[r²SCAN with HSE06 band edges] B3 aluminium phosphide, chromium-on-aluminum substitution (Cr_Al), in the growth that favours it most, with chemical potentials relative to the elements of -0.07 eV for Cr and -0.41 eV for Al (remark: not checked against measurements): charge-state +1 formation energy (E_F at the VB maximum) = 0.77 eV, charge-state 0 formation energy (E_F at the VB maximum) = 1.62 eV, charge-state -1 formation energy (E_F at the VB maximum) = 3.28 eV, charge-state -2 formation energy (E_F at the VB maximum) = 5.88 eV, defect formation enthalpy with the Fermi energy at midgap = 1.62 eV
[DFT-HSE06] rhombohedral lanthanum aluminum oxide in R-3c, rhombohedral, cobalt-on-aluminum substitution (Co_Al), with the pure elements as reservoirs (remark: not converged with the cell's size; a hybrid suits this metal reservoir poorly; not checked against measurements): charge-state +2 formation energy (E_F at the VB maximum) = 3.80 eV